Al(N(CH$_{3}$)$_{2}$)2Cl on Al/Ru-terminated RuAl(110)
functional: detailed balance with unit sticking on r²SCAN+rVV10//rev-vdW-DF2
remark: the same calculation in rev-vdW-DF2 missed its lab check on binding energies; the slab's lower magnetic state isn't used
log₁₀ of the desorption rate coefficient in s⁻¹ at 200 °C: -15.0
log₁₀ of the desorption rate coefficient in s⁻¹ at 300 °C: -9.0
log₁₀ of the desorption rate coefficient in s⁻¹ at 400 °C: -4.7

CH3NCHC(CH2)OH adsorbed on Ni/Si-terminated NiSi(010) (axes b < a < c)
functional: detailed balance with unit sticking on RPBE//rev-vdW-DF2
remark: the same calculation in rev-vdW-DF2 missed its lab check on binding energies
log₁₀ of the desorption rate coefficient in s⁻¹ at 200 °C: 6.6
log₁₀ of the desorption rate coefficient in s⁻¹ at 300 °C: 8.8
log₁₀ of the desorption rate coefficient in s⁻¹ at 400 °C: 10.3

Al(CH3CH(CH2)CH3)2(EtCp) adsorbed on Al-terminated NiAl(100)
functional: detailed balance with unit sticking on rev-vdW-DF2
remark: this method missed its lab check on binding energies; a bond is so stretched that an adsorbate may be little more than its pieces; an adsorbate's ring lies on the surface, and has nearly left its metal; some starts fell apart, so it may be short-lived
log₁₀ of the desorption rate coefficient in s⁻¹ at 200 °C: -10.7
log₁₀ of the desorption rate coefficient in s⁻¹ at 300 °C: -5.2
log₁₀ of the desorption rate coefficient in s⁻¹ at 400 °C: -1.3

Al(CH3CH(CH2)CH3)2Cl adsorbed on Al/Cu-terminated η2-CuAl(001) (axes b < c < a)
functional: detailed balance with unit sticking on optB88-vdW//rev-vdW-DF2
remark: the same calculation in rev-vdW-DF2 missed its lab check on binding energies
log₁₀ of the desorption rate coefficient in s⁻¹ at 200 °C: -3.7
log₁₀ of the desorption rate coefficient in s⁻¹ at 300 °C: 0.2
log₁₀ of the desorption rate coefficient in s⁻¹ at 400 °C: 2.9

CH$_{3}$NC(CH$_{3}$)NCH$_{2}$* on Co/Si-terminated CoSi$_{2}$(110)
functional: detailed balance with unit sticking on RPBE//rev-vdW-DF2
remark: the same calculation in rev-vdW-DF2 missed its lab check on binding energies
log₁₀ of the desorption rate coefficient in s⁻¹ at 200 °C: -1.2
log₁₀ of the desorption rate coefficient in s⁻¹ at 300 °C: 2.4
log₁₀ of the desorption rate coefficient in s⁻¹ at 400 °C: 4.9

CH3CCH adsorbed on Al-terminated D023-ZrAl3(110)
functional: detailed balance with unit sticking on r²SCAN+rVV10//rev-vdW-DF2
remark: the same calculation in rev-vdW-DF2 missed its lab check on binding energies
log₁₀ of the desorption rate coefficient in s⁻¹ at 200 °C: -9.7
log₁₀ of the desorption rate coefficient in s⁻¹ at 300 °C: -5.0
log₁₀ of the desorption rate coefficient in s⁻¹ at 400 °C: -1.7

Hf(N(CH3)2)4 adsorbed on Si-terminated HfSi(210) (axes b < c < a)
functional: detailed balance with unit sticking on rev-vdW-DF2
remark: this method missed its lab check on binding energies
log₁₀ of the desorption rate coefficient in s⁻¹ at 200 °C: -5.1
log₁₀ of the desorption rate coefficient in s⁻¹ at 300 °C: -0.1
log₁₀ of the desorption rate coefficient in s⁻¹ at 400 °C: 3.4

SiH$_{3}$OC(CF$_{3}$)(CHC(CF$_{3}$)(O))/Rh(100)
functional: detailed balance with unit sticking on optB88-vdW//rev-vdW-DF2
remark: the same calculation in rev-vdW-DF2 missed its lab check on binding energies; some starts fell apart, so it may be short-lived
log₁₀ of the desorption rate coefficient in s⁻¹ at 200 °C: -9.7
log₁₀ of the desorption rate coefficient in s⁻¹ at 300 °C: -4.6
log₁₀ of the desorption rate coefficient in s⁻¹ at 400 °C: -1.0

Al(CH3CH(CH2)CH3)2Cl adsorbed on Al/Cu-terminated θ-CuAl2(101)
functional: detailed balance with unit sticking on rev-vdW-DF2
remark: this method missed its lab check on binding energies
log₁₀ of the desorption rate coefficient in s⁻¹ at 200 °C: 2.4
log₁₀ of the desorption rate coefficient in s⁻¹ at 300 °C: 5.1
log₁₀ of the desorption rate coefficient in s⁻¹ at 400 °C: 7.0

adsorbed CH$_{2}$CCHCCH on Sc–Si-terminated ScSi(010) (lattice constants ordered c < a < b)
functional: detailed balance with unit sticking on rev-vdW-DF2
remark: this method missed its lab check on binding energies
log₁₀ of the desorption rate coefficient in s⁻¹ at 200 °C: -18.9
log₁₀ of the desorption rate coefficient in s⁻¹ at 300 °C: -12.2
log₁₀ of the desorption rate coefficient in s⁻¹ at 400 °C: -7.6

cyclo[CH2CH2CH2CHCH] adsorbed on Mo/N-terminated β-Mo2N(001)
functional: detailed balance with unit sticking on r²SCAN+rVV10//rev-vdW-DF2
remark: the same calculation in rev-vdW-DF2 missed its lab check on binding energies
log₁₀ of the desorption rate coefficient in s⁻¹ at 200 °C: -2.0
log₁₀ of the desorption rate coefficient in s⁻¹ at 300 °C: 1.6
log₁₀ of the desorption rate coefficient in s⁻¹ at 400 °C: 4.0

Al(CH$_{3}$CH(CH$_{2}$)CH$_{3}$)3 adsorbed on a (10-11)-oriented, aluminum-terminated Ni$_{2}$Al$_{3}$ substrate
functional: detailed balance with unit sticking on rev-vdW-DF2
remark: this method missed its lab check on binding energies; some starts fell apart, so it may be short-lived
log₁₀ of the desorption rate coefficient in s⁻¹ at 200 °C: 3.4
log₁₀ of the desorption rate coefficient in s⁻¹ at 300 °C: 6.1
log₁₀ of the desorption rate coefficient in s⁻¹ at 400 °C: 7.9